Compound, Space group, Theory, ΔH_f [eV atom⁻¹]
rhombohedral Al3Co8Fe4Si, "R-3m, rhombohedral", r²SCAN, -0.41
BiV5O10, P1, r²SCAN+U, -2.34
orthorhombic Mg2Sc, "Cmcm, orthorhombic", r²SCAN, -0.02
tetragonal MoNb2Ta, "P4/mmm, tetragonal", r²SCAN, -0.07